Computed values

When an adlayer of CH3CH(CH2)CH3 on Al/Rh-terminated RhAl(110) (1.01 nm² cell) is calculated with rev-vdW-DF2 (remark: lies above a mixture of thinner and denser layers in rev-vdW-DF2), the work function at a coverage of 2.0 per nm² is 4.48 eV and the average Bader charge per adsorbate at a coverage of 2.0 nm⁻² is -0.22 e. We ran rev-vdW-DF2 on an adlayer of SiF on the Si-terminated (111) surface of C54 TiSi2 (1.36 nm² cell) (remark: lies above a mixture of thinner and denser layers in rev-vdW-DF2) and found that its work function at a coverage of 7.3 per nm² is 5.95 eV and its average Bader charge per adsorbate at a coverage of 7.3 nm⁻² is -0.19 e. When pseudomorphic Zn on Hf(0001) (2 monolayers) is calculated with r2SCAN+rVV10 (remark: the slab's magnetism may be an artefact), the surface work function is 3.65 eV, the nearest-neighbour distance between first-layer atoms and substrate Hf atoms is 2.88 angstrom and the unsigned Hirshfeld spin moment per atom in the outermost layer is 0.00 μ_B. We ran rev-vdW-DF2 on CH3 overlayer on NiAl(110) with both Al and Ni exposed (0.94 nm² cell) (remark: lies above a mixture of thinner and denser layers in rev-vdW-DF2) and found that its work function at a coverage of 3.2 per nm² is 4.30 eV, its average Bader charge per adsorbate at a coverage of 3.2 nm⁻² is -0.61 e, its work function at a coverage of 5.3 per nm² is 4.12 eV, its average Bader charge per adsorbate at a coverage of 5.3 nm⁻² is -0.61 e, its work function at a coverage of 6.4 per nm² is 3.91 eV and its average Bader charge per adsorbate at a coverage of 6.4 nm⁻² is -0.62 e. We ran rev-vdW-DF2 on an adlayer of NO on Mo(110) (1.12 nm² cell) and found that its work function at a coverage of 7.1 per nm² is 5.88 eV, its average Bader charge per adsorbate at a coverage of 7.1 nm⁻² is -1.28 e, its work function at a coverage of 8.9 per nm² is 6.47 eV, its average Bader charge per adsorbate at a coverage of 8.9 nm⁻² is -1.08 e, its work function at a coverage of 10.7 per nm² is 6.70 eV and its average Bader charge per adsorbate at a coverage of 10.7 nm⁻² is -0.87 e. We ran r2SCAN+rVV10 on pseudomorphic Au on Zn(0001) (2 monolayers) and found that its surface work function is 5.37 eV, its nearest-neighbour distance between first-layer atoms and substrate Zn atoms is 2.77 angstrom, its Bader charge per atom in the first layer is -0.08 e, its unsigned Hirshfeld spin moment per atom in the outermost layer is 0.00 μ_B and its surface d-band center vs. E_F, top layer is -4.06 eV. When Si-terminated CoSi2(111) with an adlayer of SiH3 (1.12 nm² cell) is calculated with rev-vdW-DF2, the work function at a coverage of 0.9 per nm² is 5.24 eV, the average Bader charge per adsorbate at a coverage of 0.9 nm⁻² is 0.03 e, the work function at a coverage of 1.8 per nm² is 5.29 eV, the average Bader charge per adsorbate at a coverage of 1.8 nm⁻² is 0.04 e, the work function at a coverage of 2.7 per nm² is 5.06 eV and the average Bader charge per adsorbate at a coverage of 2.7 nm⁻² is -0.02 e. We ran rev-vdW-DF2 on Mo/N-terminated β-Mo2N(001) with an adsorbed layer of CO (1.08 nm² cell) and found that its work function at a coverage of 13.0 per nm² is 5.96 eV and its average Bader charge per adsorbate at a coverage of 13.0 nm⁻² is -0.42 e. We ran r2SCAN+rVV10 on pseudomorphic W on Mo(110) (2 monolayers) and found that its surface work function is 4.97 eV, its nearest-neighbour distance between first-layer atoms and substrate Mo atoms is 2.74 angstrom, its Bader charge per atom in the first layer is 0.01 e, its unsigned Hirshfeld spin moment per atom in the outermost layer is 0.00 μ_B and its surface d-band center vs. E_F, top layer is 0.01 eV. We ran PBEsol on rescaled r2SCAN geometries on a free-standing 0.68 nm thick (110) film of Ir (Fm-3m) (5 atomic layers, with 9.5 H atoms/nm² adsorbed in an ordered layer on the top face) (remark: this method missed its lab check on elements' work functions) and found that its WF (avg. of top and bottom faces) is 5.32 eV. When a free-standing 0.59 nm diameter [111] nanowire of CoSi (P213) (20 atoms per repeat, as Co10Si10) is calculated with PBEsol on rescaled r2SCAN geometries (remark: this method missed its lab check on elements' work functions), the Φ is 4.54 eV. When a free-standing 0.8 nm diameter [100] nanowire of MoSi2 (I4/mmm) (12 atoms per repeat, as Mo4Si8) is calculated with r2SCAN (remark: this method missed its lab check on elements' work functions), the Φ is 4.63 eV. When a free-standing 0.92 nm diameter [100] nanowire of Cu (Fm-3m) (21 atoms per repeat) is calculated with r2SCAN (remark: this method missed its lab check on elements' work functions), the Φ is 4.22 eV. We ran rev-vdW-DF2 on an overlayer of atomic chlorine on the Sc/Si-terminated (010) surface of ScSi (lattice parameters c < a < b) (1.16 nm² cell) (remark: the program warned about an electronic state) and found that its work function at a coverage of 6.9 per nm² is 5.78 eV, its average Bader charge per adsorbate at a coverage of 6.9 nm⁻² is -0.68 e, its work function at a coverage of 7.7 per nm² is 5.89 eV and its average Bader charge per adsorbate at a coverage of 7.7 nm⁻² is -0.66 e. When Cl adatom overlayer on Rh(211) (1.07 nm² cell) is calculated with rev-vdW-DF2, the work function at a coverage of 0.9 per nm² is 5.37 eV, the average Bader charge per adsorbate at a coverage of 0.9 nm⁻² is -0.39 e, the work function at a coverage of 3.7 per nm² is 5.69 eV, the average Bader charge per adsorbate at a coverage of 3.7 nm⁻² is -0.37 e, the work function at a coverage of 5.6 per nm² is 5.68 eV and the average Bader charge per adsorbate at a coverage of 5.6 nm⁻² is -0.36 e. When initially bare Ni(100), after adsorbing 25.0 H per nm² (0.96 nm² cell) is calculated with rev-vdW-DF2//r2SCAN+rVV10 (remark: a rebuilt layer, which a real surface needn't reach; its electronic state is in doubt; r2SCAN+rVV10 missed its lab check on level shifts), the electron work function is 5.33 eV and the shift in work function (ΔΦ) caused by the surface modification is 0.13 eV. When Ir single atom on defective free-standing 1H-TaS2 monolayer with one missing Ta atom (where it lands, in a periodic sheet of 47 atoms) is calculated with rev-vdW-DF2, the E_vac − E_F on the atom's side is 5.84 eV. When SiCl adsorbed on Si-terminated tetragonal WSi2(112) (1.24 nm² cell) is calculated with rev-vdW-DF2 (remark: the surface itself rearranges), the work function at a coverage of 6.4 per nm² is 5.47 eV, the average Bader charge per adsorbate at a coverage of 6.4 nm⁻² is -0.07 e, the work function at a coverage of 10.5 per nm² is 5.68 eV and the average Bader charge per adsorbate at a coverage of 10.5 nm⁻² is -0.01 e. When an adlayer of atomic C on Al/Ir-terminated IrAl(110) (1.02 nm² cell) is calculated with rev-vdW-DF2 (remark: the surface itself rearranges; at best metastable in rev-vdW-DF2; may be far too high, as forms that rebuild the surface were set aside), the work function at a coverage of 9.8 per nm² is 5.21 eV and the average Bader charge per adsorbate at a coverage of 9.8 nm⁻² is -1.26 e. We ran rev-vdW-DF2 on Co-covered CoAl(110) surface with Al/Co termination (atomic Co adlayer) (0.91 nm² cell) (remark: lies above a mixture of thinner and denser layers in rev-vdW-DF2) and found that its work function at a coverage of 4.4 per nm² is 4.40 eV, its average Bader charge per adsorbate at a coverage of 4.4 nm⁻² is -0.28 e, its work function at a coverage of 8.8 per nm² is 4.78 eV, its average Bader charge per adsorbate at a coverage of 8.8 nm⁻² is -0.28 e, its work function at a coverage of 11.0 per nm² is 4.69 eV and its average Bader charge per adsorbate at a coverage of 11.0 nm⁻² is -0.26 e. We ran RPBE//r2SCAN+rVV10 on Br-adsorbed Ru(0001) (θ = 1.3 Br/nm², initially adsorbate-free surface) (0.76 nm² cell) (remark: r2SCAN+rVV10 missed its lab check on level shifts) and found that its electron work function is 4.64 eV and its shift in work function (ΔΦ) caused by the surface modification is -0.16 eV. We ran RPBE on rescaled r2SCAN geometries on a free-standing 0.87 nm diameter [100] nanowire of Ag (Fm-3m) (14 atoms per repeat) (remark: this method missed its lab check on elements' work functions) and found that its Φ is 3.76 eV. We ran PBEsol on rescaled r2SCAN geometries on a free-standing 1.05 nm thick (110) film of RuAl (Pm-3m) (5 atomic layers, with 7.9 H atoms/nm² adsorbed in an ordered layer on the top face) (remark: this method missed its lab check on elements' work functions) and found that its WF (avg. of top and bottom faces) is 4.92 eV. When CH3CH(CH3)O overlayer on TiN(100) with both N and Ti exposed (1.07 nm² cell) is calculated with rev-vdW-DF2, the work function at a coverage of 0.9 per nm² is 3.30 eV, the average Bader charge per adsorbate at a coverage of 0.9 nm⁻² is -0.59 e, the work function at a coverage of 3.7 per nm² is 3.07 eV, the average Bader charge per adsorbate at a coverage of 3.7 nm⁻² is -0.56 e, the work function at a coverage of 4.7 per nm² is 3.19 eV and the average Bader charge per adsorbate at a coverage of 4.7 nm⁻² is -0.55 e. We ran rev-vdW-DF2 on an atomic I adlayer on Si-terminated TiSi(210) (b < c < a) (0.97 nm² cell) and found that its work function at a coverage of 8.2 per nm² is 5.16 eV and its average Bader charge per adsorbate at a coverage of 8.2 nm⁻² is -0.37 e. When a free-standing 0.83 nm diameter [110] nanowire of Ta (Im-3m) (14 atoms per repeat) is calculated with PBEsol on rescaled r2SCAN geometries (remark: this method missed its lab check on elements' work functions), the Φ is 3.52 eV. We ran rev-vdW-DF2 on Al-terminated Al3Ta(110) with an adlayer of CH3CH(CH2)CH3 (1.4 nm² cell) (remark: at best metastable in rev-vdW-DF2; may be far too high, as forms that rebuild the surface were set aside) and found that its work function at a coverage of 6.5 per nm² is 3.93 eV and its average Bader charge per adsorbate at a coverage of 6.5 nm⁻² is -0.73 e. When a free-standing 1.72 nm diameter [001] nanowire of CuAl2 (I4/mcm) (78 atoms per repeat, as Al52Cu26) is calculated with RPBE on rescaled r2SCAN geometries (remark: this method missed its lab check on elements' work functions), the Φ is 4.27 eV. We ran r2SCAN+rVV10 on pseudomorphic Pd on bare WC(0001), ending in W (1 monolayer) and found that its surface work function is 4.15 eV, its nearest-neighbour distance between first-layer atoms and substrate W atoms is 2.67 angstrom, its Bader charge per atom in the first layer is -0.41 e, its unsigned Hirshfeld spin moment per atom in the outermost layer is 0.12 μ_B and its surface d-band center vs. E_F, top layer is -2.68 eV. When a pseudomorphic W film on the bare TiN(100) surface (2 monolayers) is calculated with r2SCAN+rVV10, the surface work function is 4.29 eV, the nearest-neighbour distance between first-layer atoms and substrate N atoms is 2.11 angstrom, the Bader charge per atom in the first layer is 0.09 e, the unsigned Hirshfeld spin moment per atom in the outermost layer is 0.00 μ_B and the surface d-band center vs. E_F, top layer is 0.20 eV. When a free-standing 0.64 nm diameter [110] nanowire of Pt (Fm-3m) (6 atoms per repeat) is calculated with PBEsol (remark: this method missed its lab check on elements' work functions), the Φ is 5.57 eV. We ran RPBE//r2SCAN+rVV10 on N-adsorbed Al(111) (θ = 1.2 N/nm², initially adsorbate-free surface) (0.83 nm² cell) (remark: a rebuilt layer, which a real surface needn't reach; r2SCAN+rVV10 missed its lab check on level shifts) and found that its electron work function is 3.89 eV and its shift in work function (ΔΦ) caused by the surface modification is -0.13 eV.